Calculated properties

V2W, (10-10)-oriented film, thickness ≈ 11 Å, indexed as {211} in the underlying cubic cell, Cr substituted for the outermost V | HSE06 | calculated VBM–CBM gap 0.00 eV
SrPdAu4 (space group P-6m2) | vdW-DF3-opt2 (remark: doubtful) | density of states N(E) averaged over approximately EF ± 0.4 eV 0.268 states/eV per atom
WRu2Al (space group Fm-3m), (110) surface, 6.4 Å film | vdW-DF-cx | density of states N(E) averaged over approximately EF ± 0.2 eV 0.600 states/eV per atom
Ga2AlPSb2 (space group P1), neutral aluminum on the gallium site (Al_Ga) (site 2 of 4), supercell size: 36 atoms, reference: pure elements | r2SCAN | formation energy E_f -0.26 eV
Y2Cr2C3 (space group C2/m), boron atom occupying a carbon lattice site (B_C) (3-fold site), 1 out of 12 | AM05 (remark: doubtful: it includes the strain energy of another functional's geometry) | ΔE_sub 0.36 eV
Zr7CN6 (space group C2/m), neutral nitrogen vacancy defect (Vac_N) (site 2 of 3), 42-atom host supercell | r2SCAN | average outward displacement of the defect's nearest neighbors 0.071 Å | largest displacement of a host atom 0.087 Å
ordered Mg0.25Cd0.5Zn0.25O (space group C2/m), copper atom occupying a cadmium lattice site (Cu_Cd), 1 out of 8 | r2SCAN | unit-cell edge length a 10.58 Å | unit-cell parameter b 3.145 Å | cell parameter along the c axis 5.415 Å | ⟨dNN⟩ (dopant site, 6-fold coordination) 2.207 Å | change in cell volume per atom -1.423 %
V3Cr4 (space group R3m) | r2SCAN | cell volume per atom 12.0 A^3/atom
Ba2PbBr3I3 (space group P-62m) | r2SCAN | electron effective mass m* 0.72 m₀
Ti4MnSe8 (space group I-4m2) | vdW-DF2 | density of states N(E) averaged over approximately EF ± 0.4 eV 0.614 states/eV per atom | near-EF spin polarization 50.46 % | highest spin moment of any atom 4.244 μ_B
Ba2MgAs2 (space group Cmc21), rubidium atom occupying a barium lattice site (Rb_Ba) (7-fold site), 1 out of 12 | HSE06 | ΔE_sub 2.80 eV
MgNi2In (space group P4/mmm), copper atom occupying a magnesium lattice site (Cu_Mg), 1 out of 8 | optB88-vdW (remark: doubtful: it includes the strain energy of another functional's geometry) | ΔE_sub 0.79 eV
beta-selenium dioxide, titanium atom occupying a selenium lattice site (Ti_Se) (site 2 of 2), 1 out of 8 | r2SCAN+rVV10 | ⟨dNN⟩ (dopant site, 3-fold coordination) 1.828 Å | change in cell volume per atom 9.040 %
Ta3Te4 (space group P63/m), (0001) surface, 7.1 Å film | r2SCAN | mean nearest-neighbour (NN) spacing 2.724 Å | distance between the top and bottom atomic planes of the slab 6.355 Å | shortest interatomic distance 2.648 Å
MgIn2VO6 (space group R3) | N12 | density of states N(E) averaged over approximately EF ± 0.4 eV 0.338 states/eV per atom | near-EF spin polarization 96.67 % | highest spin moment of any atom 0.952 μ_B
YUO4 (space group I41/amd) | LDA+U | highest spin moment of any atom 0.884 μ_B
KLa2MnO5 (space group Immm) | HISS | total magnetic moment per atom 0.44 μ_B/atom
NbZn2Ga (space group P4/mmm) | rMS-RPBEl | density of states N(E) averaged over approximately EF ± 0.4 eV 0.224 states/eV per atom
TlO3Cl (space group R3m), (11-20) face, 11.9 Å thick film | HSE06 | ionization potential 7.40 eV
MgGa2Al2 (space group I4/mmm), neutral Al-on-Mg antisite, 45-atom cell, from the pure elements | HSE06 (remark: doubtful: it includes the strain energy of another functional's geometry) | formation energy E_f 1.00 eV
Na3AlF6 (space group P21/c), In substituting for Al, 1 in 4 | vdW-DF | calculated widest gap in the density of states around EF 6.284 eV | calculated highest occupied to lowest unoccupied eigenvalue gap 6.284 eV
ordered Ga0.25Al0.75N (space group P-4m2), neutral aluminum vacancy defect (Vac_Al) (site 2 of 2), 32-atom host supercell | r2SCAN | average outward displacement of the defect's nearest neighbors 0.505 Å | largest displacement of a host atom 0.790 Å
hexagonal ditantalum nitride (space group P-31m), germanium atom occupying a tantalum lattice site (Ge_Ta), 1 out of 18 | r2SCAN | density of states N(E) averaged over approximately EF ± 0.4 eV 0.332 states/eV per atom
1T-VS2 (space group P-3m1), Mo substituting for V, 1 in 9 | BEEF-vdW (remark: doubtful: it relaxed to a cell whose proportions differ from the given one's by over 8%) | density of states N(E) averaged over approximately EF ± 0.4 eV 0.539 states/eV per atom | near-EF spin polarization 11.93 % | net spin magnetic moment per cell 2.789 μ_B | highest spin moment of any atom 0.426 μ_B
IrPtNi2Al4 (space group I4mm), (100) face, 10.1 Å thick film | PBEsol | calculated VBM–CBM gap 0.00 eV
Ti2PdSiGe (space group Pmc21) | r2SCAN | average distance from Ge to its 9 nearest neighbors 2.612 Å
sodium hexatitanate (Na2Ti6O13) (space group C2/m), cadmium atom occupying a sodium lattice site (Cd_Na), 1 out of 4 | PBEsol (remark: doubtful) | net spin magnetic moment per cell 0.111 μ_B | highest spin moment of any atom 0.017 μ_B
IrSiTe (space group P21/c), (001) face, 14.5 Å thick film | LAK | work function 4.53 eV
Fe3Co2Ni2 (space group R3m) | PBEsol | cell volume per atom 10.7 A^3/atom
PdGa4Al (space group I4/mcm) | r2SCAN | unit-cell edge length a 6.392 Å | cell parameter along the c axis 9.902 Å
calcium scandate (CaSc2O4) (space group Cmcm), indium atom occupying a calcium lattice site (In_Ca), 1 out of 6 | r2SCAN | calculated widest gap in the density of states around EF 3.292 eV | calculated highest occupied to lowest unoccupied eigenvalue gap 0.000 eV
Rb2Cd2SSe2 (space group C2/m), (110) surface, 12.2 Å film | PBEsol | ionization potential 4.06 eV